Compound  Space group  Case  Theory  Remark  Result
ScPtZn  Cmcm  r2SCAN structure, axes a < c < b  HSE06 hybrid DFT  -  mean Fermi velocity 7.61 ×10⁵ m/s
gas-phase ion-pair formation e⁻ + CuCl(SMe2) → CuCl⁻ + Me2S⁺ + e⁻  -  -  PBE0-D3(BJ)//ωB97X-D3(BJ)  not checked against measurements  thermochemical threshold energy at 0 K 8.86 eV
Sn(NMe2)4 adsorbed on Si(100)-(2×1), with one OH and one H on each dimer, and every OH on the same side of the row  -  coverage 0.85 per nm², intact  RPBE-D3//r2SCAN+rVV10  not checked against measurements; at best metastable, as a reacted form is lower in r2SCAN+rVV10  adsorption energy (negative if bound) -1.07 eV
an O vacancy near the interface of amorphous ZrO2 on amorphous Al2O3  -  0.6 Å into the amorphous ZrO2 from interface 2, at a site bonded to 1 Al + 3 Zr  r2SCAN meta-GGA  one site in one model; a nearby site is lower; a lower state of another sort isn't counted; a lower structure may be missing; the same calculation in HSE06 missed its lab check  transition level above valence band of amorphous ZrO2 (+2/0) 2.81 eV
α-cristobalite SiO₂(101) surface with 4.9 single silanol groups per nm²  -  band of the O-H stretch of OH bonded to Hf and Si (one mode per cell) at the reacting site after the step O-H* + Hf(OMe)4 → O-Hf(OMe)3* + MeOH, 1.6 nm² cell  rev-vdW-DF2  the product may have lower forms  mean length of the stretching bonds 0.980 Å
an isolated pair of neutral He and Ba atoms  -  lowest electronic state found, relative to the separate atoms  scalar-relativistic MP2  not checked against measurements  interaction energy (2.4 Å apart) 0.527 eV; interaction energy (2.6 Å apart) 0.381 eV; interaction energy (2.8 Å apart) 0.288 eV; interaction energy (3 Å apart) 0.219 eV; interaction energy (3.25 Å apart) 0.152 eV; interaction energy (3.5 Å apart) 0.101 eV
amorphous InGaZnO4 of low density (5.53 g/cm³)  -  O atom (bonded to 2 In and 2 Zn at 1.95 to 2.28 Å), defect-free, quenched sample 8  LAK on r2SCAN geometries  such values missed their lab check; a learned potential made the glass  quadrupole coupling C_Q of ¹⁷O 2.59 MHz
cyclo[C(CHCH)CHCHCHCH] adsorbed on Ni(111)  -  -  rev-vdW-DF2  -  net Bader charge on the adsorbate -0.69 e; work function change on adsorption (one adsorbate per 0.85 nm²) -1.16 eV; highest harmonic wavenumber of the adsorbate 3096 cm-1
indium-doped wurtzite AlN (8.33% of cation sites)  -  (0001) film at -3% biaxial strain, one quasi-random Al44In4N48 cell  r2SCAN+rVV10  -  mean Bader charge of Al 2.50 e; mean Bader charge of In 1.55 e; mean Bader charge of N -2.42 e
surface reaction NbI(ads) → Nb(ads) + I(ads) on Si-terminated NbSi₂(10-12)  -  -  rev-vdW-DF2  this method missed its lab check  activation barrier from the adsorbed reactant 0.78 eV
gaseous MoCl2(CO)⁺  -  quartet, cation of: carbonyldichloromolybdenum  ωB97X-D3(BJ)  -  zero-point energy 0.279 eV; lowest harmonic wavenumber 62 cm-1; highest harmonic wavenumber 2312 cm-1
gaseous AlF2Br  -  name: bromodifluoroaluminium  ωB97X-D3(BJ)  -  Al-F distance (center to ligand) 1.637 Å; Al-Br distance 2.211 Å; smallest Br-Al-F angle 120 degrees; largest Br-Al-F angle 121 degrees; F-Al-F angle 119 degrees
gaseous TaFCl2  -  name: dichlorofluorotantalum  ωB97M-V//ωB97X-D3(BJ)  -  Ta 5d share of the extra electron's orbital in the relaxed anion 53 %; Ta 6s share of the extra electron's orbital in the relaxed anion 43 %; root-mean-square radius of the extra electron's orbital in the relaxed anion 1.9 Å
one Ag atom on suspended single-layer 1T-HfS₂ with a closest-spaced pair of V_S, one per face  -  -  rev-vdW-DF2 on r2SCAN+rVV10 geometries  the same calculation in r2SCAN+rVV10 missed its lab check  binding energy (at its deepest site, against the free atom, positive if bound) 2.93 eV; energy relative to the free atom (at the transition state for passing through) -1.40 eV; energy relative to an adatom on the pristine sheet (at its deepest site) -1.66 eV; energy relative to an adatom on the pristine sheet (at the transition state for passing through) -0.13 eV
dissociation of adsorbed CH₃C(CH₂)NC into adsorbed CH₂C(CH₂)NC and H on the Ni/Si-terminated NiSi(111) surface  -  -  harmonic transition-state theory on rev-vdW-DF2  this method missed its lab check on barriers; the surface itself rearranges; the barrier may be far too high, as the path may not begin at the reactant's lowest pose  log10 of the forward rate constant in s⁻¹ (200 °C) 0.3; log10 of the forward rate constant in s⁻¹ (300 °C) 2.6; log10 of the forward rate constant in s⁻¹ (400 °C) 4.2
O vacancy in the vicinity of the a-SiO₂/a-Al₂O₃ interface  -  2.1 Å into the amorphous Al2O3 from interface 1, at a site bonded to 3 Al  TASK  one site in one model; an unsure charge correction; a lower structure may be missing; the same calculation in HSE06 missed its lab check  transition level above valence band of amorphous Al2O3 (+2/0) 3.24 eV